{"compound": "substitutional C on the Si site with added F near the SiO2/4H-SiC{0001} interface", "system": "5.8 Å deep in 4H-SiC, interface 1, Si-face (0001) 4H-SiC/SiO2", "method": "HISS", "remark": "one site in one model; a metastable level in HSE06; includes a wider rearrangement of the stack; the same calculation in HSE06 missed its lab check", "transition level above valence band of 4H-SiC (+3/+2) [eV]": 1.26, "transition level above valence band of 4H-SiC (+2/+1) [eV]": 1.14}
{"compound": "substitutional C on the Si site near the Al2O3/4H-SiC(0001) interface", "system": "in 4H-SiC at 1.0 Å from interface 1, the Si-face (0001) side contacting Al2O3, (3C, 1O)-coordinated site", "method": "r²SCAN", "remark": "one site in one model; a metastable level in HSE06; includes a wider rearrangement of the stack; not converged with the cell's size; an unsure charge correction; the same calculation in HSE06 missed its lab check", "transition level above valence band of 4H-SiC (-1/-2) [eV]": 1.22}